## ramsdellite-type TiO2, -2.4% [001] uniaxial strain
HSE06 hybrid DFT results
theoretical band gap: 4.14 eV
measured: unstrained TiO2 (anatase, I41/amd): band gap = 3.3 eV (approximate value)

## Bi2STeH2 (space group P-3m1)
HSE06 hybrid DFT results
theoretical band gap: 0.00 eV

## LuBiO2 (space group R-3m), +1.5% [0001] uniaxial strain
rMS-RPBEl results
theoretical band gap: 0.00 eV

## AgGa2PSe2 (space group I-4m2), (001) in-plane biaxial strain of +1%
HSE06 hybrid DFT results
theoretical band gap: 1.26 eV

## Ca2ScNbO6 (space group Fm-3m), on the lattice of Sr2ScNbO6
DFT (PBEsol) results
theoretical band gap: 2.72 eV

## InBiSb2S3Te3 (space group Pm)
HSE06+D3(BJ) results
theoretical band gap: 0.58 eV

## C6F15P (space group R-3), pressure: 4.5 GPa
r2SCANh results
theoretical band gap: 5.91 eV

## Ti3B2O (space group C2/c)
HSE06 hybrid DFT results
theoretical band gap: 0.00 eV

## Ba3Ga2O6 (space group I4/mmm)
r2SCAN meta-GGA results
theoretical band gap: 1.34 eV

## Zr3Pt2S7Se3 (space group P3m1)
HSE06+D3(BJ) results
theoretical band gap: 0.60 eV

## C2F4 (space group P21/c), at 2 GPa
HSE06+D3 results
theoretical band gap: 6.74 eV

## MnPd3Ag4 (space group Immm)
DFT (PBEsol) results
theoretical band gap: 0.00 eV

## Cs2CrClBr5 (space group I4mm), (001) in-plane biaxial strain of -1.2%
HSE06 hybrid DFT results
theoretical band gap: 0.00 eV

## Ti4NiGaN2 (space group P-6m2), -1.5% [1-100] uniaxial strain
DFT (PBEsol) results
theoretical band gap: 0.00 eV

## A15 Mo3Pt (space group Pm-3n), at 5 GPa
HSE06 hybrid DFT results
theoretical band gap: 0.00 eV
measured: Mo3Pt (A15, Pm-3n) at ambient pressure: band gap = 0 eV (a metal, no gap)

## GePb5C2 (space group Pm)
HSE06 hybrid DFT results
theoretical band gap: 0.00 eV